Simulation summary

BaSiAs2O8 (space group C2/m) | HSE06 hybrid DFT | D_calc 4.527 g/cm^3 | average nearest-neighbour interatomic distance 1.776 Å | cell parameter a 8.082 Å | cell parameter along the b axis 5.198 Å | c-axis lattice parameter 7.760 Å | angle β between the conventional lattice vectors a and c 94.18 deg
YScAl2N4 (space group I-4m2) | HSE06 hybrid DFT | D_calc 4.654 g/cm^3 | average nearest-neighbour interatomic distance 2.030 Å | cell parameter a 4.544 Å | c-axis lattice parameter 8.427 Å | mean Al-site bond distance (CN = 2) 1.956 Å
titanium(III) nitride (space group No. 187) | r2SCAN meta-GGA | D_calc 5.229 g/cm^3 | average nearest-neighbour interatomic distance 2.151 Å | cell parameter a 2.892 Å | c-axis lattice parameter 2.713 Å | mean Ti-site bond distance (CN = 6) 2.151 Å; vs expt.: TiN (cubic (fcc), Fm-3m): density 5.4 g/cm³
SrClI (space group No. 12) | r2SCAN+D3(BJ) | D_calc 3.823 g/cm^3 | average nearest-neighbour interatomic distance 3.034 Å | cell parameter a 11.46 Å | cell parameter along the b axis 4.776 Å | c-axis lattice parameter 8.147 Å | angle β between the conventional lattice vectors a and c 103.1 deg; vs expt.: SrClI (phase not stated): density 4.1 g/cm³ (Eu2+-doped)
In2Ge2O5 (space group No. 164) | r2SCAN+rVV10 | D_calc 6.316 g/cm^3 | average nearest-neighbour interatomic distance 2.237 Å | cell parameter a 3.337 Å | c-axis lattice parameter 12.40 Å | mean In-site bond distance (CN = 3) 2.073 Å
ZnMg5Se4Te2 (space group P3m1) | HSE06 hybrid DFT | D_calc 3.748 g/cm^3 | average nearest-neighbour interatomic distance 2.595 Å | cell parameter a 4.292 Å | c-axis lattice parameter 21.05 Å | mean Zn-site bond distance (CN = 3) 2.576 Å
In3BN2As2 (space group No. 25) | r2SCAN meta-GGA | D_calc 6.162 g/cm^3 | average nearest-neighbour interatomic distance 2.035 Å | cell parameter a 2.892 Å | cell parameter along the b axis 7.905 Å | c-axis lattice parameter 6.285 Å | mean B-site bond distance (CN = 2) 1.595 Å
PdNi2Au2In (space group P3m1) | DFT (PBEsol) | D_calc 13.63 g/cm^3 | average nearest-neighbour interatomic distance 2.600 Å | cell parameter a 4.349 Å | c-axis lattice parameter 5.448 Å | mean Au-site bond distance (CN = 14) 2.870 Å
Cr4WC4N (space group R-3m) | r2SCAN meta-GGA | D_calc 8.065 g/cm^3 | average nearest-neighbour interatomic distance 2.095 Å | cell parameter a 2.997 Å | c-axis lattice parameter 36.05 Å | mean Cr-site bond distance (CN = 6) 2.097 Å
Co3Al2 (space group No. 166) | DFT (PBEsol) | D_calc 6.211 g/cm^3 | average nearest-neighbour interatomic distance 2.416 Å | cell parameter a 4.904 Å | c-axis lattice parameter 17.77 Å | d_avg (Al site to first-shell neighbours) 2.480 Å
Ca3La3As2PS3 (space group No. 8) | HSE06 hybrid DFT | D_calc 4.249 g/cm^3 | average nearest-neighbour interatomic distance 2.946 Å | cell parameter a 7.350 Å | cell parameter along the b axis 12.73 Å | c-axis lattice parameter 7.228 Å | angle β between the conventional lattice vectors a and c 109.8 deg
NiCo6Ag (space group No. 123) | DFT (PBEsol) | D_calc 9.672 g/cm^3 | average nearest-neighbour interatomic distance 2.457 Å | cell parameter a 3.558 Å | c-axis lattice parameter 7.054 Å | mean Ag-site bond distance (CN = 12) 2.555 Å